Al7Zn3Ag2 [P2/m]
functional: r2SCAN
formation energy: 0.09 eV per atom

Ag2RbSbSe4 [I-42m], 121Sb Mössbauer effect
functional: r2SCAN+rVV10
isomer shift against InSb (Sb): 0.99 mm/s
quadrupole coupling (Sb): -0.39 mm/s
field gradient Vzz (Sb): 0.88 ×10²¹ V/m²
field gradient's asymmetry (Sb): 0.00

Zn3HgSe4 [Pmn2_1]
functional: r2SCAN+rVV10
bulk over shear modulus: 2.66
longitudinal sound speed: 3.93 km/s
transverse sound speed: 1.97 km/s
mean sound speed: 2.21 km/s
Debye temperature: 228 K
minimum lattice thermal conductivity: 0.53 W/(m K)

Sn2AuRh2 [P4/mbm]
functional: r2SCAN
reflectance (450 nm): 44 %
reflectance (550 nm): 48 %
reflectance (633 nm): 44 %
reflectance (650 nm): 44 %

V4O5F7 [P1]
functional: r2SCAN+U
hole mass (along [110]): 3.2 m_e

Sc4Ni2CuGa [R-3m]
functional: r2SCAN
theoretical band gap: 0.00 eV

Hf2TiPd4As4 [Pm]
functional: r2SCAN
mean Bader charge (Hf): 1.77 e
mean Bader charge (Ti): 1.45 e
mean Bader charge (Pd): -0.45 e
mean Bader charge (As): -0.80 e

Ni5Nb(PO4)6 [R3]
functional: r2SCAN+U
hole mass (in the ab plane): 31 m_e